Computed values

Calculations on Zn2SSe (space group I-42d) (-0.5% biaxial strain in the (110) plane) with Stillinger-Weber (force field) yield a volume of 21 Å³/atom.
Calculations on MoZnInF₆ (space group P312) with PET-OMat-S (machine-learned potential) yield a volume of 18 Å³/atom.
Calculations on Ga₄CO₄ (space group I-4) (uniaxially strained by +1.5% along [110]) with PET-MAD-S 1.6 (machine-learned potential) yield a volume of 13 Å³/atom.
Calculations on Hf₂OSe (space group P6₃/mmc) with DFT (r2SCAN) yield a volume of 15 Å³/atom.